Simulation summary

According to DFT (r2SCAN), Ca7HfN6 [Ibam, No. 72] has an elastic constant C44 of 45.8 GPa, an elastic constant C55 of 38.7 GPa and an elastic constant C66 of 38.0 GPa.

According to DFT (r2SCAN), ScFePt2 [P4/mmm, No. 123] has an elastic constant C11 of 252 GPa, an elastic constant C12 of 124 GPa, an elastic constant C13 of 142 GPa, an elastic constant C33 of 276 GPa, an elastic constant C44 of 96.9 GPa and an elastic constant C66 of 64.3 GPa.

According to DFT (r2SCAN), MgPd8Ga2 [C2/m] has an elastic constant C44 of 53.4 GPa, an elastic constant C55 of 24.9 GPa, an elastic constant C66 of 68.1 GPa, an elastic constant C15 of -14.7 GPa, an elastic constant C25 of 15.0 GPa and an elastic constant C35 of 9.2 GPa.

At the DFT (r2SCAN) level, Sc2SiAs [Cmcm, No. 63] shows an elastic constant C44 of 39.0 GPa, an elastic constant C55 of 100 GPa and an elastic constant C66 of 54.5 GPa.

At the DFT (r2SCAN) level, Cu2ZnGeTe2S2 [C2, No. 5] shows an elastic constant C46 of 1.9 GPa.

At the DFT (r2SCAN) level, Hf2N [P-3m1, No. 164] shows an elastic constant C11 of 376 GPa, an elastic constant C12 of 77.1 GPa, an elastic constant C13 of 105 GPa, an elastic constant C33 of 371 GPa, an elastic constant C44 of 86.9 GPa and an elastic constant C14 of -37.4 GPa.

According to DFT (r2SCAN), Mg2ZnS3 [Cc] has an elastic constant C46 of -10.5 GPa.

At the r2SCAN+rVV10 level, C8H12ClCu [P-1, No. 2] shows an elastic constant C44 of 6.0 GPa, an elastic constant C55 of 8.4 GPa, an elastic constant C66 of 3.2 GPa, an elastic constant C14 of -1.1 GPa, an elastic constant C15 of 3.0 GPa and an elastic constant C16 of -1.0 GPa.

According to DFT (r2SCAN), Sr12MgZn6 [Im-3, No. 204] has an elastic constant C11 of 32.0 GPa, an elastic constant C12 of 10.6 GPa and an elastic constant C44 of 10.0 GPa.

At the DFT (r2SCAN) level, BCT-ZnO shows an elastic constant C11 of 156 GPa, an elastic constant C12 of 110 GPa, an elastic constant C13 of 127 GPa, an elastic constant C33 of 241 GPa, an elastic constant C44 of 33.2 GPa and an elastic constant C66 of 47.6 GPa.

According to DFT (r2SCAN), CaMg4Ga2 [Cmmm, No. 65] has an elastic constant C44 of 33.1 GPa, an elastic constant C55 of 31.3 GPa and an elastic constant C66 of 29.4 GPa.

According to DFT (r2SCAN), CaZnGa [Pnma, No. 62] has an elastic constant C11 of 97.4 GPa, an elastic constant C12 of 20.5 GPa, an elastic constant C13 of 30.9 GPa, an elastic constant C22 of 129 GPa, an elastic constant C23 of 37.0 GPa and an elastic constant C33 of 98.1 GPa.